First-principles data

We ran RPBE on adsorbed NH3 on bare Ir(111) (molecular adsorbate, areal density 0.98 nm⁻²) and found that its shortest N-Ir bond length between adsorbate and surface is 2.19 Å.